Al2NiRh (space group Fm-3m, No. 225) / r²SCAN / N(E) within ~0.2 eV of EF 0.587 states/eV per atom / Fermi velocity averaged over the Fermi surface 5.016 10⁵ m/s
MnOY3 (space group P4/mbm, No. 127) / PBEsol / bulk modulus B 77 GPa